{"formula": "monoclinic AlIn₂PSb₂", "sg": "Pm, #6", "xc": "DFT-PBEsol", "enthalpy of formation [eV/atom]": -0.1}
{"formula": "monoclinic Ga₂In₂BAs₅", "sg": "Cm, #8", "case": "neutral In interstitial (Inᵢ), simulation box of 50 atoms", "xc": "optPBE-vdW", "remark": "doubtful: the moment doesn't fit the electron count, so bands are partly filled on this k-mesh", "calculated highest occupied to lowest unoccupied eigenvalue gap [eV]": 0.000}
{"formula": "trigonal Ta₃W₂Mo intermetallic", "sg": "P3m1, #156", "case": "(112̄0) face, 9.1 Å slab", "xc": "DFT-r2SCAN", "E_surf [J/m2]": 2.9}
{"formula": "trigonal Sc₂C (scandium carbide)", "sg": "P3̄m1, #164", "case": "Zr-on-Sc substitution (Zr_Sc), 1 in every 18 substituted", "xc": "DFT (LDA)", "mean density of states in a window of roughly ±0.4 eV centred on EF [states/eV per atom]": 0.877}
{"formula": "YVO3", "sg": "Pnma", "case": "Ba substituting for Y, 25% Ba", "xc": "r2SCAN+rVV10", "total magnetic moment per cell [Bohr magnetons]": 7, "largest on-site spin moment [Bohr magnetons]": 1.381}
{"formula": "orthorhombic Ga₂BAs₂Sb", "sg": "Imm2, #44", "case": "(100) face, 5.8 Å slab", "xc": "DFT-HSE06", "E_surf [J/m2]": 0.8}
{"formula": "orthorhombic NbRu₃Ni₂Al₄ intermetallic", "sg": "Amm2, #38", "xc": "DFT-r2SCAN", "enthalpy of formation [eV/atom]": -0.7}
{"formula": "trigonal V₂Mo₂S₇Se", "sg": "P3m1, #156", "case": "neutral Mo on the vanadium site (Mo_V) (next to 6 S), simulation box of 36 atoms", "xc": "r2SCAN+D3(BJ)", "mean outward NN displacement Δr around the defect [Å]": 0.031, "maximum displacement of a host atom from its unrelaxed position [Å]": 0.033}